Calculations on Ti2Pt2Au in P4/mbm with r2SCAN meta-GGA yield an ε″ (interband, 0.5 eV) of 54, an ε″ (interband, 0.75 eV) of 44, an ε″ (interband, 1 eV) of 39, an ε″ (interband, 1.25 eV) of 35, an ε″ (interband, 1.5 eV) of 26 and an ε″ (interband, 2 eV) of 22.
Calculations on TiTaGeC in P-6m2 with r2SCAN meta-GGA yield a modulus of elasticity in shear of 75.0 GPa, a Young's modulus E of 199 GPa, a lateral contraction ratio ν of 0.33, a D_calc of 9.52 g/cm3, a bulk modulus of 190 GPa and a universal anisotropic index of 1.7.
Calculations on C15H10BF2NO in P-1 with r2SCAN+rVV10 yield an electron m* at 12° relative to [011] of 2.0 m0 and an electron m* at 14° relative to [110] of 9.3 m0.
Calculations on AgNb4S8 in R3m with r2SCAN+rVV10 yield a modulus of elasticity in shear of 33.3 GPa, a Young's modulus E of 83.8 GPa, a lateral contraction ratio ν of 0.26, a D_calc of 4.93 g/cm3, a bulk modulus of 49.4 GPa and a universal anisotropic index of 3.5.
Calculations on ZnSe2O5 in C2/c with r2SCAN meta-GGA yield a splitting of the top two valence bands of 0.04 eV.
Calculations on HfNb8B12 in Immm with r2SCAN meta-GGA yield a bulk modulus B_0 of 278 GPa.
With r2SCAN meta-GGA, we obtain for InSnP14 in Pnma a P–P nearest-neighbor distance of 2.20 Å, a distance between the nearest indium and phosphorus atoms of 2.62 Å and a distance between the nearest tin and phosphorus atoms of 2.67 Å.
Calculations on Ti2FeRu in P4/mmm with r2SCAN meta-GGA (remark: metallic, and in good metals electrons carry most of the heat) yield a ratio of bulk to shear moduli (K/G) of 1.79, a speed of sound (longitudinal) of 6.47 km s⁻¹, a transverse acoustic velocity of 3.66 km s⁻¹, a Debye sound velocity v_D of 4.07 km s⁻¹, a Debye characteristic temperature of 506 K and a minimum lattice thermal conductivity κ_min of 1.3 W m-1 K-1.
Calculations on LaCo2Al3 in Cmcm with r2SCAN meta-GGA yield an average net Bader charge per La atom of 1.26 e, an average net Bader charge per Co atom of -2.27 e and an average net Bader charge per Al atom of 1.09 e.
With r2SCAN+rVV10, we obtain for C12H17KO in P21 a hole effective mass along b of 3.2 m0 and a hole effective mass perpendicular to the bc plane of 22 m0.
With r2SCAN meta-GGA, we obtain for Ca2PdCu2 in Immm a Cu–Cu nearest-neighbor distance of 2.47 Å, a distance between the nearest palladium and copper atoms of 2.60 Å and a distance between the nearest calcium and copper atoms of 3.00 Å.
Calculations on Sr2IrBiN in P4/mmm with r2SCAN+rVV10 yield a distance between the nearest iridium and nitrogen atoms of 1.86 Å, a distance between the nearest strontium and nitrogen atoms of 2.87 Å and a distance between the nearest strontium and bismuth atoms of 3.42 Å.
With r2SCAN+rVV10, we obtain for BaTi3Bi4 in Fmmm a number of electrons in occupied 5p states per Ba atom of 6.0, an occupied Ba 5p band centre relative to E_F of -14.00 eV, a number of electrons in occupied 3d states per Ti atom of 3.0, an occupied Ti 3d band centre relative to E_F of -1.32 eV, a number of electrons in occupied 6s states per Bi atom of 1.8 and an occupied Bi 6s band centre relative to E_F of -10.95 eV.
With HSE06 hybrid DFT, we obtain for K2PuSi2O6 in R-3m a theoretical band-gap energy of 2.75 eV.
With r2SCAN meta-GGA, we obtain for Y2Al2SnSi in Amm2 an EFG V_zz (Si) of 2.17 ×10²¹ V/m² and a (V_xx − V_yy)/V_zz at the Si site of 0.41.
Calculations on Ba2CuTeO6 in I4/mmm with r2SCAN+U yield a Néel temperature of 53 K, a T_MF of 100 K, a Weiss temperature θ_W of -82 K, a magnon band width of 56 meV, a maximum magnon velocity of 31 km s⁻¹ and a velocity of the slowest spin waves of 3.1 km s⁻¹.
Calculations on C32H30Ag2N4O8 in P-1 with r2SCAN+rVV10 yield a number of electrons in occupied 4d states per Ag atom of 9.8, an occupied Ag 4d band center relative to the valence band maximum of -2.03 eV, a number of electrons in occupied 2p states per C atom of 2.6, an occupied C 2p band center relative to the valence band maximum of -5.47 eV, a number of electrons in occupied 2p states per O atom of 4.9 and an occupied O 2p band center relative to the valence band maximum of -3.51 eV.
With r2SCAN meta-GGA, we obtain for KCuAsO4 in I-4 an E_form of -1.35 eV atom⁻¹.
Calculations on Y4RuIr3 in P4/mmm with r2SCAN meta-GGA yield a net magnetization of 0.00 μB per atom.
Calculations on Ra2Mg(BO3)2 in R-3m with r2SCAN meta-GGA yield a bulk modulus B_0 of 89 GPa.
With r2SCAN meta-GGA, we obtain for ScCrRh2 in P4/mmm a width of the photon-energy range with hyperbolic dispersion of 0.00 eV and a mean imaginary dielectric constant ε₂ due to interband transitions at wavelengths of 800 to 2500 nm of 47.
Calculations on Mg3Ni2Cu in Cmmm with r2SCAN meta-GGA yield a C11 of 177 GPa, a C12 of 17.5 GPa, a C13 of 75.7 GPa, a C22 of 176 GPa, a C23 of 76.1 GPa and a C33 of 121 GPa.
With r2SCAN meta-GGA, we obtain for Y3PtZn3Si2 in P-62m a mean Bader basin volume V_Bader of Y of 15.5 Å3, a mean Bader basin volume V_Bader of Pt of 26.2 Å3, a mean Bader basin volume V_Bader of Zn of 16.1 Å3 and a mean Bader basin volume V_Bader of Si of 26.1 Å3.
With r2SCAN meta-GGA, we obtain for the 119Sn Mössbauer resonance in YZnSn2 in P4/nmm a mean IS (vs. CaSnO3 or SnO2) of 2.13 mm/s.
With r2SCAN+rVV10, we obtain for CsNpTe2 in R-3m an electron band mass of 0.44 m0.
Calculations on Ti2ICl5 in Amm2 with r2SCAN+U+rVV10 yield a T_MF of 559 K, a Weiss temperature θ_W of -475 K, a magnon band width of 310 meV and a maximum magnon velocity of 140 km s⁻¹.
Calculations on Li7Pb2 in P-3m1 with r2SCAN meta-GGA yield a λ_dip (reflectance) of 520 nm and a reflectance at the local minimum of the reflection spectrum of 33 %.
With r2SCAN meta-GGA, we obtain for Sr5Mg4Ag in P4/mmm a partial DOS of Sr 4d states at E_F per eV and Sr atom of 1.05 and a partial DOS of Ag 4d states at E_F per eV and Ag atom of 0.026.
With r2SCAN meta-GGA, we obtain for Y6Zn5Sn in Cmmm a theoretical band-gap energy of 0.00 eV.
With r2SCAN meta-GGA, we obtain for Ca2MgPd3Ge4 in P-4m2 an average net Bader charge per Ca atom of 1.43 e, an average net Bader charge per Mg atom of 1.55 e, an average net Bader charge per Pd atom of -0.89 e and an average net Bader charge per Ge atom of -0.43 e.
Calculations on NiPS4 in P-1 with r2SCAN+rVV10 yield a distance between the nearest phosphorus and sulfur atoms of 2.03 Å and a distance between the nearest nickel and sulfur atoms of 2.16 Å.
With GW (G0W0 from r2SCAN), we obtain for La2ScRhO6 in P21/c a theoretical lowest direct bandgap of 3.64 eV, a renormalisation factor Z at the valence-band maximum of 0.75, a QP weight at the CBM of 0.77, a theoretical band gap with SOC of 3.53 eV and a theoretical SOC-corrected minimum direct gap of 3.62 eV.